Computed values

r2SCAN predicts that an In atom (bonded to 4 O at 1.99 to 2.14 Å) in amorphous InGaZnO4 of low density (4.75 g/cm³) (defect-free, quenched sample 7) (remark: such values missed their lab check, which had only other elements; a learned potential made the glass) has a C_Q(¹¹⁵In) of -351 MHz and a quadrupole asymmetry parameter η of 0.61.